PET-MAD-S 1.6 (machine-learned potential) predicts that Ti7AlN2 [Fm-3m] has a formation energy from the elements of -1.0 eV per atom.